Calculated properties

BaYCuNiO₅ [P4mm, #99] / revTPSS / density of electronic states g(E) within roughly 0.2 eV on either side of the Fermi level 0.406 states/eV per atom
Mg₃TiRh₄ [P4/mmm, #123], +3.6% uniaxial strain parallel to [001] / LDA / density of electronic states g(E) within roughly 0.2 eV on either side of the Fermi level 0.398 states/eV per atom